Calculated properties

crystal & system & theory & remark & C_Q (e²qQ/h) of ⁶⁷Zn [MHz] \\
\hline
a-InGaZnO4 (cooling rate 270 K/ps) & Zn atom (bonded to 4 O at 1.89 to 2.22 Å), defect-free, quenched sample 5 & LAK on r²SCAN geometries & such values missed their lab check; a learned potential made the glass & 43.4 \\